Simulation summary

With RPBE on rescaled rev-vdW-DF2 geometries, we obtain for a layer of chemisorbed atomic fluorine on stepped Mo(321) (fluorine coverage 10.8 nm⁻²) (remark: the same calculation in rev-vdW-DF2 missed its lab check on pure metals) a mean adsorption energy per F atom (F taken from gaseous HF minus ½ H2, negative if exothermic) of -1.27 eV. Calculations on a layer of atomic F on the Si-terminated tetragonal WSi2(112) surface (fluorine coverage 4.8 nm⁻²) with BEEF-vdW on rescaled rev-vdW-DF2 geometries (remark: the same calculation in rev-vdW-DF2 missed its lab check on pure metals) yield a mean adsorption energy per F atom (F taken from gaseous HF minus ½ H2, negative if exothermic) of -1.71 eV. With r²SCAN+rVV10 on rescaled rev-vdW-DF2 geometries, we obtain for a layer of atomic F on the Al/Co-terminated CoAl(110) surface (4.4 F atoms/nm²) (remark: the same calculation in rev-vdW-DF2 missed its lab check on pure metals; the slab may have a lower magnetic state) a mean adsorption energy per F atom (F taken from gaseous HF minus ½ H2, negative if exothermic) of -1.26 eV. With rev-vdW-DF2, we obtain for a layer of atomic F on the Ni-terminated δ-Ni2Si(100) surface (b < a < c, 9.6×10¹⁴ F atoms/cm²) (remark: this method missed its lab check on pure metals; the clean slab may be magnetic; the layer reconstructs the surface, and other reconstructions may be lower; metastable, as a structure with another adatom moved lies lower) a mean adsorption energy per F atom (F taken from gaseous HF minus ½ H2, negative if exothermic) of -0.65 eV.